With HSE12s, we obtain for the (110) surface of La2RhSn4 in Amm2 (8.1 Å film) (remark: doubtful: it includes the strain energy of another functional's geometry) a surface energy of 1.01 J/m^2.
With DFT (LDA), we obtain for V<sub>3</sub>Mo<sub>3</sub>Sb<sub>2</sub>(10-10) surface in No. 155 (d<sub>slab</sub> = 10.1 Å) (remark: doubtful: it includes the strain energy of another functional's geometry) a surface energy of 2.49 J/m^2.
With DFT (r2SCAN), we obtain for BaPdZn<sub>2</sub>(001) surface in No. 63 (d<sub>slab</sub> = 15.1 Å) a surface energy of 0.75 J/m^2.
Calculations on the (100) surface of CdHg2S3 in Cmc21 (12.4 Å film) with PET-MAD-S 1.6 (machine-learned potential) yield a surface energy of 0.20 J/m^2.
With hybrid DFT (HSE06), we obtain for ThZn<sub>4</sub>(100) surface in No. 139 (d<sub>slab</sub> = 8.4 Å) (remark: doubtful: it includes the strain energy of another functional's geometry) a surface energy of 1.40 J/m^2.
Calculations on MgZr<sub>3</sub>Co<sub>2</sub>(101) surface in No. 123 (d<sub>slab</sub> = 8.8 Å) with EAM (force field) yield a surface energy of 1.81 J/m^2.
With DFT (PBEsol), we obtain for the (10-10) surface of Mg4IrRh3 in R-3m (3.8 Å film) a surface energy of 1.64 J/m^2.
With DFT (r2SCAN), we obtain for Zr<sub>2</sub>N<sub>2</sub>O(100) surface in No. 139 (d<sub>slab</sub> = 6.0 Å) a surface energy of 1.17 J/m^2.
With PET-MAD-S 1.6 (machine-learned potential), we obtain for TiNbRu<sub>3</sub>Al(010) surface in No. 38 (d<sub>slab</sub> = 4.3 Å) a surface energy of 2.56 J/m^2.
With DFT (PBEsol), we obtain for CdHgS<sub>2</sub>(11-20) surface in No. 160 (d<sub>slab</sub> = 6.2 Å) a surface energy of 0.36 J/m^2.
Calculations on Y<sub>2</sub>IrGa<sub>3</sub>(10-10) surface in No. 194 (d<sub>slab</sub> = 14.1 Å) with r²SCAN+SOC (remark: doubtful: it includes the strain energy of another functional's geometry) yield a surface energy of 1.18 J/m^2.
With DFT (r2SCAN), we obtain for Sc<sub>4</sub>CSn<sub>2</sub>(001) surface in No. 139 (d<sub>slab</sub> = 14.8 Å) a surface energy of 0.66 J/m^2.
Calculations on PtBiSe(001) surface in No. 198 (d<sub>slab</sub> = 12.9 Å) with DFT (PBEsol) yield a surface energy of 0.54 J/m^2.
Calculations on Ca<sub>6</sub>Sn<sub>2</sub>O(10-11) surface in No. 164 (d<sub>slab</sub> = 12.3 Å) with DFT (r2SCAN) yield a surface energy of 0.80 J/m^2.
With PBEsol+SOC, we obtain for the (110) surface of Sc2HfGa in P4/mmm (9.0 Å film) (remark: doubtful: it includes the strain energy of another functional's geometry) a surface energy of 1.44 J/m^2.
With r²SCAN+SOC, we obtain for HfCu<sub>4</sub>Zn<sub>4</sub>(100) surface in No. 139 (d<sub>slab</sub> = 8.4 Å) (remark: doubtful: it includes the strain energy of another functional's geometry) a surface energy of 1.57 J/m^2.